r2SCAN+U+rVV10 gives the (10-11) surface of Ni(NO3)2 in P3221 a surface energy of 0.21 J/m². r²SCAN predicts that the (10-11) surface plane of rhombohedral Ag<sub>16</sub>HfTa<sub>14</sub>MoO<sub>48</sub> in R3, #146 (remark: perhaps lowered by a distortion) has a surface energy of 1.26 J/m².